Within binary-encounter-Bethe (BEB) theory on G0W0 levels//ωB97X-D3(BJ), gaseous InCl2(Me-amd) (name: dichloro(N,N'-dimethylacetamidinato)indium) (remark: not checked against measurements) is found to have a total electron ionization cross section at 10 eV of 0.165 Å², a total electron ionization cross section at 12 eV of 1.02 Å², a total electron ionization cross section at 15 eV of 3.88 Å², a total electron ionization cross section at 20 eV of 9.54 Å², a total electron ionization cross section at 30 eV of 17.6 Å² and a total electron ionization cross section at 50 eV of 24.4 Å².

gaseous ZnH(SiH3) (name: hydrido(silyl)zinc) was studied in binary-encounter-Bethe (BEB) theory on G0W0 levels//ωB97X-D3(BJ) (remark: not checked against measurements), where its total electron ionization cross section at 10 eV equals 0.0694 Å², its total electron ionization cross section at 12 eV equals 0.486 Å², its total electron ionization cross section at 15 eV equals 1.84 Å², its total electron ionization cross section at 20 eV equals 3.90 Å², its total electron ionization cross section at 30 eV equals 6.43 Å² and its total electron ionization cross section at 50 eV equals 8.06 Å².